First-principles data

A neutral Zr vacancy in CaZrO3 (space group R3c) (Zr-rich) was studied in r²SCAN, where its defect formation energy equals 15.67 eV.
the (101̄0) OSeSrZn surface (space group P6₃mc) was studied in r²SCAN, where its adsorption energy of intact H₂ (r²SCAN) equals -0.07 eV.
the (100) O₁₂Sr₃Ta₄ surface (space group Im3̄) was studied in r²SCAN, where its adsorption energy of intact CH₄ (r²SCAN) equals -0.23 eV.
Within r²SCAN, Al₁₄Mg₃O₂₄ (space group Cm) is found to have a modulus of rigidity (G) of 111 GPa and a Young's modulus of 281 GPa.
FeNi12Si3 (space group P4/mmm) was studied in r²SCAN, where its average energy of a set of vacancies equals 1.47 eV.
Within r²SCAN, the (112̄3) Al₃Ca₂Ge surface (space group R3̄m) is found to have an electron work function of 3.37 eV.
In₃₂LaO₇₂Sc₁₅ (space group P3) was studied in r²SCAN, where its volume equals 12.5 Å³ per atom.
The (110) surface of Ta2NbOs (space group Fm-3m) was studied in r²SCAN (remark: on (110), with the saddle 0.62 eV below the gas), where its r2SCAN E_act for surface dissociation of H₂O (gas-phase initial state) equals 0.00 eV.